DFT results

compound; symmetry; theory; WGP extinction ratio at 193 nm [dB]; pass-axis transmittance of the wire grid at 193 nm [%]
BiIn2Te3; Immm; Meep, on r²SCAN+rVV10; 14.9; 25
Er2Na2B2SeO10; #14; Meep, on r²SCAN with the gap of HSE06; 3.5; 76
Sb5S8; #216; Meep, on r²SCAN+rVV10; 14.1; 27
Hf2Sb3Te; P21/m; Meep, on r²SCAN+rVV10; 17.4; 34
Al2SiSe; I-42d; Meep, on r²SCAN with the gap of HSE06; 19.7; 33
LaAg10Al2; Fmmm; Meep, on r²SCAN; 8.1; 21
Sc4AsTe3; #65; Meep, on r²SCAN+rVV10; 25.7; 28
MgNa2SiO4; #7; Meep, on r²SCAN with the gap of HSE06; 0.4; 94
V8O; #136; Meep, on r²SCAN; 11.4; 30
Zn5Ba2Ge3; #72; Meep, on r²SCAN; 9.6; 26
nevskite (BiSe); #164; Meep, on r²SCAN+rVV10; 4.5; 18
Al2InP3; #44; Meep, on r²SCAN with the gap of HSE06; 23.6; 38